First-principles data

Crystal; Symmetry; Case; Method; Result
V3Ba2O9; P21; uniaxial strain ε = +0.75% along [001]; r2SCAN meta-GGA; wavenumber of the lowest-lying optical phonon at the Brillouin zone centre (negative if imaginary) 47.27 cm^-1
PbIr; Cmcm; -; AM05; density of states within about 0.4 eV of the Fermi energy 0.583 states/eV per atom
Be4RbAs3; P4/mmm; -; r2SCAN meta-GGA; directional harmonic mean hole mass ⟨1/m_h*⟩⁻¹ 0.281 m₀
Ag2MgSr3; P4/mmm; -; PET-MAD-S 1.6 (machine-learned potential); volume 32 Å3/atom
Al2MgGeO6; R3; -; AM05; volume 9 Å3/atom
TiInF5; Imm2; -; r2SCAN meta-GGA; "mean electronic dielectric constant ε_∞ 2.938; n_avg (long-wavelength limit, mean over directions) 1.714"
InNaS2; R3m; -; r2SCAN meta-GGA; calculated E_g^dir 2.556 eV
Ag5Zr; Cmmm; -; r2SCAN meta-GGA; enthalpy of formation 0.1 eV per atom